First-principles data

Q: What does r²SCAN+rVV10 give for the reaction AlH3(NMe3) → AlH2(NMe3)* + H* (AlH3(NMe3) = trihydrido(trimethylamine)aluminium) at a full inhibitor layer of (dimethylamino)trimethylsilane (bound by SiMe3(NMe2) → SiC5H14N* + ½ H2; 1.9 per nm²), less one molecule per cell, on clean (0001) surface of ruthenium (surface cell area 1.57 nm²) (remark: an unconfirmed saddle)?
A: The Bader atomic charge of the Ru atom taking part in the reaction, at the transition state is -0.48 e, the Bader atomic charge of the Al atom taking part in the reaction, at the transition state is 2.19 e and the Bader atomic charge of the H atom taking part in the reaction, at the transition state is -0.27 e.